Sn5O6 in P21/c was studied in r²SCAN+rVV10, where its magnetic moment equals 0.00 μB per atom.
Within HSE06, ZnRh4O8 (zinc rhodium oxide) in No. 44 (remark: the magnetic order is undecided) is found to have a magnetic moment of 0.15 μB per atom.
Within r²SCAN+rVV10, Cu2MgSn3S8 (copper magnesium tin sulfide) in No. 166 is found to have a shear modulus of 38 GPa and a Young's modulus of 98 GPa.
The (100) surface of Sr3LaTi4O12 in Im-3 was studied in r2SCAN, where its surface energy equals 1.32 J/m².
the Sc-Hf-Co compound Sc3Hf6Co8 in No. 139 was studied in r2SCAN, where its magnetic moment equals 0.42 μB per atom.
Within r²SCAN+rVV10, AlFe6VTi2Si2 in No. 71 is found to have a shear modulus of 172 GPa and a Young's modulus of 419 GPa.
Within the study of doping limits (r²SCAN, against HSE06's band edges), In2Mg4CuAgS8 in No. 6 is found to have a p-type doping limit above the valence-band top of 0.93 eV, a n-type doping limit below the conduction-band bottom of 0.64 eV and a lower doping limit of 0.64 eV.
Within r²SCAN+rVV10, CoGeSe in No. 14 is found to have a shear modulus of 90 GPa and a Young's modulus of 220 GPa.